Calculated properties

[r2SCAN+SOC] Au4 In1 Lu1 (Cmmm, #65): volume per atom = 19.1 Å^3/atom
[PBEsol] O3 Sr2 Zn1 (Pnma, #62), (100) plane strained biaxially by +2%, remaining dimensions unchanged: average of the two in-plane principal stresses (tension taken as positive) = 3.740 GPa
[HSE06] Br3 O1 W1 (C2/m, #12), under uniaxial strain of +2% in the [100] direction, other dimensions fixed: theoretical VBM–CBM gap = 0.00 eV
[LDA] BrCl (Cm): volume per atom = 28.3 Å^3/atom
[LDA] Cu1 In3 Ni1 (P3m1, #156): formation enthalpy = -0.14 eV per atom
[r2SCAN] H1 K1 S1 (P21/m, #11), +2.4% biaxial strain parallel to (001) (remark: without LO-TO splitting): highest-frequency Γ mode without LO–TO splitting = 2651 1/cm
[optB88-vdW] ReMo3S4Se2Te2 (P3m1): theoretical VBM–CBM gap = 0.00 eV
[GFN1-xTB (tight binding)] C1 Ge1 Si1 (Imm2, #44), under uniaxial strain of +1.5% in the [100] direction: volume per atom = 15.5 Å^3/atom